## tantalum(V) oxide (Ta2O5) (Pbam, No. 55), neutral interstitial Ta, 28-atom host supercell, O-rich regime
MACE-MPA-0 (machine-learned potential) results
E_f: 13.02 eV

## BiSb3Se3Te3 (Cm, No. 8), free-standing 2D crystal, 2-layer stack
HSE06@PBE results
remark: doubtful
conduction band minimum below the vacuum level: 4.73 eV

## In2GaP3 (I-4m2), (100) surface, 8.1 Å film
PBE+D3(BJ) results
conduction band minimum below the vacuum level: 4.00 eV

## MoS4W (Pmmn, No. 59), free-standing 2D crystal, 1 ML
PBE+D3(BJ) results
ionization energy: 5.78 eV

## HfTaSe2Te2 (Pm), sheet, 2 layers
PBE+D3(BJ) results
remark: doubtful
work function φ: 4.72 eV

## Li2NbO6Ta (R3, No. 146)
PET-OMAD-S (machine-learned potential) results
Voigt–Reuss–Hill shear modulus: 34.73 GPa
Hill-averaged Young's modulus: 91.79 GPa
enthalpy of mixing ΔH_mix from the R-3 end members LiNbO3 and LiTaO3: 1.604 meV atom⁻¹
ν (Hill average): 0.322
longitudinal acoustic velocity (polycrystalline average): 4.790 km s⁻¹
transverse sound velocity vt of the polycrystalline aggregate: 2.456 km s⁻¹

## N2NbTa (100) (Imm2, No. 44), thickness t = 8.8 Å
PBE results
work function φ: 4.26 eV

## B2CTe (P3m1, No. 156), free-standing 2D crystal, 2-layer stack
rev-vdW-DF2 results
remark: doubtful: differences from other cells or methods may come from unequal k-meshes, smearings or other settings
mean density of states in a window of roughly ±0.2 eV centred on EF: 0.262 states/eV per atom